DFT results

## tetragonal Ni6InSb (P4/mmm)
DFT-LDA results
density of states within about 0.2 eV of the Fermi energy: 0.704 states/eV per atom

## monoclinic WCo4Rh4 (Cm), -1% biaxial strain in the (100) plane
r2SCAN meta-GGA results
density of states within about 0.2 eV of the Fermi energy: 1.033 states/eV per atom
spin polarization ratio near the Fermi energy: -44.85 %
highest spin moment of any atom: 1.889 Bohr magnetons